Simulation summary

With r2SCAN+U, we obtain for Cr4O7 (P-1, no. 2) an occupation n_3d per Cr atom of 4.0, a Cr 3d-band center vs. EF (occupied states) of -3.22 eV, an occupation n_2p per O atom of 4.9 and an O 2p-band center vs. EF (occupied states) of -4.17 eV.